Computed values

ordered LiAlSe0.5S1.5 (space group C2); HSE06; calculated band gap Eg 4.38 eV